| Compound | Theory | Remark | Ta_Mo–V_Mo pair migration barrier along [1-10] [eV] | Ta_Mo–V_Mo pair migration barrier along [11-2] [eV] | Tantalum interstitial or interstitialcy migration barrier in the [1-10] direction [eV] | Tantalum interstitial or interstitialcy migration barrier in the [11-2] direction [eV] |
|---|---|---|---|---|---|---|
| Ta GB diffusion in bcc Mo (along the Σ3(111)[1-10] STGB) | r²SCAN | this method missed its lab check | 1.43 | 1.43 | 2.15 | 2.15 |